Computed values

A neutral Ni-on-Pd antisite defect (Ni_Pd) (next to 2 Ag, 2 Ni and 8 Pd) in Pd6NiAg (P4/mmm, #123) (vs. pure elements, 32 atoms/cell) was studied in DFT-PBEsol, where its formation energy E_f equals 0.26 eV.
A sheet of Hf2S3Se was studied in HSEsol, where its calculated largest energy gap near the Fermi level equals 1.758 eV and its calculated energy of the lowest unoccupied state relative to the highest occupied state equals 1.758 eV.